Computed values

clean β-Ga2O3(010) surface, top Ga atom (originally bonded to 3 O) carrying 3 Cl and 2 NMe3 (the surface has 3 H on its O atoms), 1.37 nm² surface cell; r²SCAN+rVV10 (remark: a state may be metastable; the surface is metastable, as it has a lower form); Bader charge of the Ga atom: 1.75 e; total Bader charge of the ligands: -1.58 e; outward displacement of the Ga atom: 2.67 Å; length of the Ga atom's shortest bond to the surface: 1.92 Å; number of the Ga atom's remaining bonds to the surface: 1